Crystal & System & Theory & Remark & Result \\
\hline
4H-SiC (0001) surface with all dangling bonds capped by H & reaction SiH2Cl2(g) + H* → SiH2Cl* + HCl(g) (exchange with a surface group; the two bonds swap partners) at a surface Si atom, surface cell area 0.98 nm² & transition-state theory on RPBE//r²SCAN+rVV10 & not checked against measurements & log10 of the rate of crossing the barrier in s⁻¹ (from the gas at 1 Torr, per free site, 1100 °C) -10.7; log10 of the rate of crossing the barrier in s⁻¹ (from the gas at 1 Torr, per free site, 1350 °C) -8.6; log10 of the rate of crossing the barrier in s⁻¹ (from the gas at 1 Torr, per free site, 1600 °C) -7.1 \\
perovskite-structured SrTiO$_{3}$ & epitaxial (001) film fully strained on LaNiO$_{3}$, I4cm phase & LDA & not checked against measurements & computed band gap 2.27 eV \\
the gas-phase dissociation SiMeBr2 → SiBr2 + CH3 & - & ωB97M-V//ωB97X-D3(BJ) & not checked against measurements & bond dissociation energy at 0 K 1.94 eV \\
Ti-doped polar orthorhombic HfO$_{2}$ (Pca2₁) with Ti on 6.25% of cation sites & (001) film, -2% biaxial strain, Hf$_{30}$Ti$_{2}$O$_{64}$ SQS cell, homogeneous polarization switching with polar and spacer layers interchanged & HSE06 on r²SCAN+rVV10 geometries & not checked against measurements & switching barrier 82.1 meV per formula unit \\